DFT results

Q: What does ωB97M-V//r2SCAN+rVV10 give for the reaction Mo(CO)6 → Mo(CO)5* + CO on F-terminated amorphous HfO2 (6.7 F nm⁻²) (lateral cell area: 1.19 nm²) (remark: not checked against measurements; one patch of a glass that a learned potential made; the slab has a lower form)?
A: The ΔE_r for forming the adsorbed products from the non-interacting reactants is 0.05 eV, the ΔE_r for non-interacting reactants going to non-interacting products is 0.43 eV, the reaction energy including product desorption, relative to the separated reactants, with the surface annealed is 0.24 eV and the reaction energy for desorption of the gaseous product is 0.38 eV.

Q: What does r2SCAN+rVV10 give for the reaction [C2H4S2]H* + Hf(NMe2)4 → [C2H4S2]Hf(NMe2)3* + HNMe2 (Hf(NMe2)4 = tetrakis(dimethylamido)hafnium) at a full inhibitor layer of 1,2-ethanedithiol (bound by ethanedithiol → C2H5S2* + ½ H2; 3.2 per nm²), less one molecule per cell, on bare Ru(0001) (1.57 nm² cell)?
A: The Bader charge on the reacting S atom in the transition state is -0.31 e, the Bader charge on the reacting H atom in the transition state is 0.23 e, the Bader charge on the reacting Hf atom in the transition state is 2.40 e and the Bader charge on the reacting N atom in the transition state is -1.24 e.

Task: estimate the r2SCAN+rVV10 result for the reaction [C2H3O2]* + Ru(chd)(CO)3 → [C2H3O2]Ru(chd)(CO)2* + CO (Ru(chd)(CO)3 = tricarbonyl(1,3-cyclohexadiene)ruthenium) at a full inhibitor layer of acetic acid (bound by AcOH → C2H3O2* + ½ H2; 6.7 per nm²), less one molecule per cell, on bare Cu(111) (1.48 nm² cell) (remark: an unconfirmed saddle).
Answer: Bader charge on the reacting O atom in the transition state -1.24 e, Bader charge on the reacting Ru atom in the transition state 0.86 e and Bader charge on the reacting C atom in the transition state 1.11 e

Task: estimate the r2SCAN+rVV10 result for tris(tert-butoxy)(hydroxy)silane adsorbed on a full inhibitor layer of (dimethylamino)trimethylsilane (bound by SiMe3(NMe2) + H* → SiC3H9* + C2H7N; 0.7 per nm²) on methylated amorphous SiO2 (a model of SiOCH), with 2.8 Si-CH3 and 1.4 OH per nm² (1.45 nm² cell) (remark: one patch of a glass that a learned potential made; the slab may have a lower form).
Answer: minimum H(molecule)–O(surface) distance 1.94 Å, Δz of the precursor's Si from the undisturbed layer's top heavy atom, positive above it -0.2 Å and Q_Bader(adsorbate) -0.01 e

Task: estimate the transition-state theory on optB88-vdW//r2SCAN+rVV10 result for the reaction [C4H9S]* + LaCp3 → C5H5* + [C4H9S]La(C5H5)2 (LaCp3 = tris(cyclopentadienyl)lanthanum) at a full inhibitor layer of butanethiol (bound by BuSH → C4H9S* + ½ H2; 5.6 per nm²) on clean TiN(100) (surface cell area 1.78 nm², p = 10 Pa) (remark: not checked against measurements; an inhibitor lifts off the surface, over an unknown barrier; from a constrained structure, not a true saddle; the reference layer relaxed to a lower form; with estimated vibrations).
Answer: activation energy for reaction out of the adsorbed state from the Arrhenius equation at 250 °C 4.68 eV, log10 of the forward rate constant from the adsorbed state (s⁻¹) at 250 °C -32.4 and log10 of the reactive uptake coefficient at 250 °C -42.4

Task: estimate the transition-state theory on rev-vdW-DF2//r2SCAN+rVV10 result for bis(acetylacetonato)dioxomolybdenum adsorbed on a full inhibitor layer of acetylacetone (enol) (bound by Hacac → C5H7O2* + ½ H2; 2.7 per nm²), less one molecule per cell, on clean tungsten (110) surface (lateral cell area: 1.48 nm²) (remark: not checked against measurements; with estimated vibrations).
Answer: Arrhenius desorption activation energy of the intact molecule at 250 °C 4.26 eV, log10 of the molecular desorption rate constant in s⁻¹ at 150 °C -27.9, log10 of the molecular desorption rate constant in s⁻¹ at 250 °C -18.1 and log10 of the molecular desorption rate constant in s⁻¹ at 350 °C -11.6

Q: What does rev-vdW-DF2//r2SCAN+rVV10 give for the reaction C4H12NSi* + H2O → C4H13NOSi + H* at a full inhibitor layer of bis(dimethylamino)dimethylsilane (bound by SiMe2(NMe2)2 + H* → SiC4H12N* + C2H7N; 2.0 per nm²) on a-MoO3 surface (4.1 OH nm⁻²) representing the native oxide of molybdenum (lateral cell area: 1.46 nm²) (remark: r2SCAN+rVV10 missed its lab check on layers' densities and losses; from a constrained structure, not a true saddle; one patch of a glass that a learned potential made)?
A: The activation energy E_a referenced to the adsorbed state is 0.62 eV and the apparent activation energy relative to the separated reactants is -0.13 eV.

Q: What does ωB97M-V//r2SCAN+rVV10 give for the reaction Ru(PhEt)* + H2 → Ru(PhEt)(H2) (which leaves the surface, with the co-reactant's H-H bond parted) on amorphous Si3N4 with 4.3 NH2 and 4.3 NH per nm², carrying the product of Ru(PhEt)(Et-chd) → Ru(PhEt)* + Et-chd (lateral cell area: 1.16 nm²) (remark: not checked against measurements; a higher saddle may lie on the way; a lower path may exist; a spin crossing wasn't calculated; its edge-sharing tetrahedra may be unusually reactive; its electronic state is in doubt; one patch of a glass that a learned potential made; the precursor's own reaction is doubtful; the reference surface relaxed to a lower form; the slab has a lower form; the surface rearranged as it relaxed)?
A: The apparent activation energy relative to the separated reactants is 0.48 eV.